ordered Al₀.₅Ga₁.₅O₃ (R3) was studied in GFN1-xTB (tight binding), where its atomic volume equals 10.3 Å³/atom. KMgP (P4/nmm) (-3% biaxial strain in the (110) plane) was studied in GGA-PBE, where its atomic volume equals 24.7 Å³/atom. Within HSE06@PBE, BiLiO₃ (R-3c) is found to have a computed bandgap of 1.50 eV. In experiments on BiLiO3 (Pccn), the optical gap is 1.63 eV (diffuse reflectance). Within PET-OMAD-S+D3(BJ) (machine-learned potential), AlN₅Sc₂Y₂ (R3m) (remark: without LO-TO splitting) is found to have a highest-frequency Γ mode without LO–TO splitting of 665 cm^-1.